{"compound": "Am(SO4)2·4H2O", "space_group": "Fddd", "method": "r2SCAN+rVV10", "saturation magnetisation μ_0M_s [T]": 0.26}
{"compound": "CaRhAs2", "space_group": "P4/nmm", "method": "r2SCAN meta-GGA", "absorptive part of the interband relative permittivity at 0.5 eV": 63, "absorptive part of the interband relative permittivity at 0.75 eV": 32, "absorptive part of the interband relative permittivity at 1 eV": 21, "absorptive part of the interband relative permittivity at 1.25 eV": 21, "absorptive part of the interband relative permittivity at 1.5 eV": 12, "absorptive part of the interband relative permittivity at 2 eV": 11}
{"compound": "RbLuSiS4", "space_group": "Pnma", "method": "r2SCAN+rVV10", "density-of-states mass of conduction electrons [m0]": 2.1, "conduction-band effective DOS at 300 K [cm^-3]": 7.9e+19, "energy of the next conduction band above the lowest one [eV]": 0.00, "hole effective mass mp* [m0]": 1.3, "density of states effective mass of holes [m0]": 3.5, "effective valence band density of states (300 K) [cm^-3]": 1.7e+20}
{"compound": "ordered YTe0.25S0.75", "space_group": "P63/mmc", "method": "r2SCAN meta-GGA", "shortest Y–S bond length [Å]": 2.73, "shortest Y–Te bond length [Å]": 3.10}
{"compound": "Ag2CdZnF8", "space_group": "P-1", "method": "HSE06 hybrid DFT", "computed bandgap energy [eV]": 2.76}
{"compound": "Ba8Ca", "space_group": "I4/mmm", "method": "r2SCAN meta-GGA", "enthalpy of formation [eV/atom]": 0.01}
{"compound": "Rh3PtGa2", "space_group": "Pmc21", "method": "r2SCAN meta-GGA", "absorptive part of the interband relative permittivity at 0.5 eV": 87, "absorptive part of the interband relative permittivity at 0.75 eV": 63, "absorptive part of the interband relative permittivity at 1 eV": 55, "absorptive part of the interband relative permittivity at 1.25 eV": 44, "absorptive part of the interband relative permittivity at 1.5 eV": 38, "absorptive part of the interband relative permittivity at 2 eV": 27}
{"compound": "CrMn2Ni", "space_group": "P4/mmm", "method": "r2SCAN meta-GGA", "enthalpy of formation [eV/atom]": -0.15}
{"compound": "CuCd2(PO4)2", "space_group": "P-1", "method": "r2SCAN+U", "O 2p orbital occupancy per atom": 5.1, "occupied O 2p band centre relative to the VBM [eV]": -3.13}
{"compound": "BaPtSi", "space_group": "P213", "method": "r2SCAN meta-GGA", "unscreened Drude plasma energy [eV]": 2.46, "ħω of the lowest plasmon [eV]": 12.31, "fraction of incident sunlight absorbed by an opaque specimen [%]": 53, "luminous transmittance of a 10 nm thick film [%]": 29, "mean imaginary part of the interband dielectric function from 800 to 2500 nm": 18}
{"compound": "La2PSe", "space_group": "R-3m", "method": "r2SCAN+rVV10", "principal component of the electric field gradient at the selenium site [×10²¹ V/m²]": -0.69, "asymmetry parameter of the electric field gradient at Se": 0.00}
{"compound": "Fe2Pt5Ga", "space_group": "Pbam", "method": "r2SCAN meta-GGA", "absolute value of the spin moment μS at the Fe site (SOC included) [μ_B]": 3.46}
{"compound": "CaGd2O4", "space_group": "Pnma", "method": "r2SCAN meta-GGA", "modulus of rigidity [GPa]": 56.0, "tensile modulus [GPa]": 141, "Poisson ratio": 0.26, "D_calc [g/cm3]": 7.02, "incompressibility K [GPa]": 86.6, "Ranganathan–Ostoja-Starzewski anisotropy index": 0.67}
{"compound": "BaMg6Cd2", "space_group": "P4/mmm", "method": "r2SCAN meta-GGA", "unscreened Drude plasma energy [eV]": 5.38, "lowest principal unscreened plasma frequency [eV]": 4.36, "ħω of the lowest plasmon [eV]": 8.97, "−ε1/ε2 at 633 nm": 1.1, "fraction of incident sunlight absorbed by an opaque specimen [%]": 23, "luminous transmittance of a 10 nm thick film [%]": 24}
{"compound": "NiGeSe", "space_group": "Pca21", "method": "r2SCAN meta-GGA", "Ni 3d projected DOS at the Fermi level (states/eV per Ni atom)": 0.049, "Ge 4s projected DOS at the Fermi level (states/eV per Ge atom)": 0.007, "Ge 4p projected DOS at the Fermi level (states/eV per Ge atom)": 0.029, "Se 4p projected DOS at the Fermi level (states/eV per Se atom)": 0.053}
{"compound": "MgNi4Al3", "space_group": "P4/mmm", "method": "r2SCAN meta-GGA", "reflectance at a wavelength of 450 nm [%]": 50, "reflectance at a wavelength of 550 nm [%]": 40, "reflectance at a wavelength of 633 nm [%]": 43, "reflectance at a wavelength of 650 nm [%]": 45}
{"compound": "Co2FeSi", "space_group": "P4/mmm", "method": "r2SCAN meta-GGA", "perceptual lightness L*": 78, "colour parameter a*": -3, "b* coordinate in CIELAB colour space": 0.00, "metric chroma C*ab": 3}
{"compound": "Ca3SbP", "space_group": "R3c", "method": "r2SCAN+rVV10", "E_hull [meV atom⁻¹]": 39, "cohesive energy Ec [eV/atom]": 3.85, "D_calc [g/cm3]": 2.92, "E_form (SOC) [eV/atom]": -1.249}
{"compound": "NaHoS2", "space_group": "R-3m", "method": "r2SCAN meta-GGA", "absolute value of eQV_zz/h at the sulfur nucleus [MHz]": 0.068, "S NQR frequency ν_NQR (highest line) [MHz]": 0.034}
{"compound": "Na3Er3ZrS8", "space_group": "R-3m", "method": "r2SCAN meta-GGA", "shortest Zr–S bond length [Å]": 2.60, "shortest Er–S bond length [Å]": 2.70, "shortest Na–S bond length [Å]": 2.89}
{"compound": "RhBiAs", "space_group": "P21/c", "method": "r2SCAN meta-GGA", "DOS at the Fermi level (SOC included) [per eV per atom]": 0.06}
{"compound": "Fe2SbS3", "space_group": "Pm", "method": "r2SCAN meta-GGA", "plasma frequency [eV]": 1.77, "rms Fermi velocity ⟨v_F²⟩^(1/2) [×10⁵ m/s]": 2.93, "product of resistivity and mean free path [×10⁻¹⁶ Ω m²]": 48.4, "lowest Drude plasma frequency [eV]": 1.13, "maximum Drude plasma frequency [eV]": 2.24, "ρλ along the most favorable axis [×10⁻¹⁶ Ω m²]": 29.1}
{"compound": "HfNiGa2", "space_group": "I4mm", "method": "r2SCAN meta-GGA", "remark": "metallic, and in good metals electrons carry most of the heat", "B/G": 1.80, "vl [km s⁻¹]": 4.99, "transverse speed of sound [km s⁻¹]": 2.82, "average sound velocity [km s⁻¹]": 3.13, "Debye temp. [K]": 379, "minimum lattice thermal conductivity κ_min [W m-1 K-1]": 0.97}
{"compound": "CePdP", "space_group": "P63/mmc", "method": "r2SCAN meta-GGA", "D_calc [g/cm3]": 7.51}